First-principles data

As measured, Be3N2 (α, cubic, Ia-3) has a density of 2.7 g/cm³ (theoretical density). According to DFT-r2SCAN, Be3N2 (space group R-3m) has a crystallographic density D_x of 2.32 g/cm3, an energy above the lowest-energy combination of other phases of 175 meV/atom and an atomization energy per atom of 5.24 eV/atom.